PBEsol ΔSCF on r²SCAN+rVV10 geometries predicts that a Cl atom (in Cl2H2NZr; bonded to Zr; one of 2 alike) of the adsorbed product of the step O-ZrCl3* + NH3 → O-ZrCl2(NH2)* + HCl (earlier: ZrCl4 binds at O-H and loses Cl as HCl) on SiO2(101) (α-cristobalite, single SiOH: 4.9 nm⁻²) (coverage 0.61 per nm²) (remark: its lab check passed, but had no case like this; the product may have lower forms) has a binding energy E_b of the chlorine 2p3/2 level with respect to the vacuum level of the surface without adsorbates (calibrated to one measured line) of 204.72 eV. harmonic transition-state theory on r²SCAN+rVV10//rev-vdW-DF2 predicts that loss of one I atom from adsorbed AlBrI3 to the surface, forming AlBrI2* and I*, on Al-terminated Al3Ta(110) (remark: the same calculation in rev-vdW-DF2 missed its lab check on barriers; an earlier saddle may be higher) has a log10(k_rev/s⁻¹) at 300 °C, per site at unit coverages of 4.4. r²SCAN+rVV10 gives the reaction Cl* + H* → HCl(g) (recombinative desorption) at neighbouring atoms of two dimers in one row (Si-Cl and Si-H) on otherwise H-covered silicon(001)-2×1, strained by −3.0% in-plane (2.22 nm² cell) (remark: a state with two lone dangling bonds may have a lower, spin-polarized form) a ZPE contribution to the reaction energy, taken to the separated products of -0.08 eV. rev-vdW-DF2//r²SCAN+rVV10 predicts that the etch step (*NH)2(*O)Si(OH) + HF(g) → (*NH)2(*O)SiF + H2O(g) (HF replacing OH) on amorphous Si2N2O with surface concentrations [NH2] = 1.7 nm⁻², [OH] = 3.4 nm⁻² and [NH] = 3.4 nm⁻² (at the Si that starts bonded to O at 1.62, O at 1.66, N at 1.70 and N at 1.73 Å, whose 1.62 Å bond breaks, 1.18 nm² cell) (remark: not checked against measurements; its edge-sharing tetrahedra may be unusually reactive; one patch of a glass that a learned potential made; one site of one small amorphous model; the surface is metastable, as it has a lower form) has a relative energy of the separated products (separated reactants = 0) of -0.25 eV, an energy of the adsorbed products relative to the separated reactants of -0.65 eV and a desorption energy E_des of the volatile product of 0.41 eV. r²SCAN+rVV10//rev-vdW-DF2 gives the reaction Ir(CH2CHCH)(CO)3* → Ir(CO)3* + CH2CHCH* on Ir(211) (remark: the same calculation in rev-vdW-DF2 missed its lab check; the barrier may be far too high, as the path may not begin at the reactant's lowest pose; only an estimate, as no saddle converged) an E_a from the adsorbed reactant of 0.65 eV. ωB97M-V/SMD//B3LYP-D4 with no outer waters predicts that [Pt(NH2OH)(H2O)3]2+ (solvent: water) (square planar, singlet, ligand bound by 1 amine N, protonated at O on N; ligand, in any protonation state: hydroxylamine) has a Wiberg bond order of the Pt–N(amine) bond of 0.53, a smallest Wiberg bond order among the Pt–OH2 bonds of 0.30 and a maximum platinum–water bond order (Wiberg) of 0.37. r2SCAN gives Cu-site V at the (111) ESF in copper [Fm-3m, #225] (remark: this method missed its lab check) a change in fault energy per 1% of sites, estimated for a dilute random solid solution of 1.3 mJ/m². r²SCAN+rVV10 predicts that HfO2:Si (space group P42/nmc, 12.5 at.% Si on a cation basis, dopants successively filling neighboring cation planes ⊥ the polar phase's a axis) (stress-free, Hf28Si4O64 cell) (remark: not checked against measurements; the tetragonal cell is distorted, and is tetragonal only on average) has a shortest pseudocubic lattice parameter of 5.041 Å, a length of the middle pseudocubic axis of 5.069 Å and a longest pseudocubic lattice constant of 5.124 Å. LAK with a full core hole on r²SCAN geometries predicts that an O atom (neighbours Ga at 1.83 Å (which has 4 O), Ga at 1.85 Å (4 O), Zn at 1.99 Å (4 O); 3.11 Å from the defect) at an O vacancy (charge +2; the missing O was bonded to 3 Ga; nearest metals Ga at 2.5 Å, Ga at 2.6 Å, Ga at 2.8 Å, Zn at 3.5 Å and Ga at 3.6 Å) in amorphous In-Ga-Zn oxide (In:Ga:Zn = 1:2:1) (1 eV broadening, energy scale calibrated to ZnO's measured peak) (remark: not checked against measurements; a learned potential made the glass; includes a lasting rearrangement of the glass) has an O K-edge absorption cross section at the 1st of 4 peaks of 0.85 Mb, an O K-edge XAS peak cross-section (peak 2 of 4) of 1.18 Mb, a σ_abs at the 3rd of 4 O K-edge peaks of 0.61 Mb and an O K-edge NEXAFS peak height (absolute cross section, 4th of 4 peaks) of 0.44 Mb. HISS predicts that an intact O2 molecule in the interstitial space of amorphous In–Ga–Zn oxide (In/Ga/Zn = 2/1/1) (at a site beside a void where it rests at charge 0 as a triplet O2 molecule, with O bonded to no metal, and O bonded to Zn at 2.49 Å) (remark: a learned potential made the glass; not checked against measurements, and a related check on crystals missed; one site in one model; includes a lasting rearrangement of the glass) has a (0/2-) defect level below the bottom of the conduction band of 0.68 eV and a (-/2-) defect level below the bottom of the conduction band of 0.52 eV. LAK predicts that Al4Ca [I4/mmm, #139] (r2SCAN structure) has an average Fermi velocity of 8.51 ×10⁵ m/s. HSE06 on r²SCAN+rVV10 geometries predicts that polar orthorhombic (Pca21) HfO2 with Sm on 6.25% of the cation sites and compensating vacancies on 1.56% of the O sites (stress-free, one quasi-random Hf30Sm2O63 cell, uniform polarization reversal through the tetragonal structure) (remark: the tetragonal structure is distorted; 4f levels left out) has a computed energy gap (at the transition state) of 5.4 eV.